Computed values

With GGA-PBEsol, we obtain for YBi2 [No. 63] a formation energy of -0.62 eV/atom.
With GGA-PBE, we obtain for AgCuGa [No. 107] a formation energy of 0.00 eV/atom.
With LDA, we obtain for WMo3S2Te6 [No. 44] (remark: doubtful: it includes the strain energy of another functional's geometry) a formation energy of -0.39 eV/atom.
Calculations on NaPCrO4 [R-3] with PBE+U yield a formation energy of -2.38 eV/atom.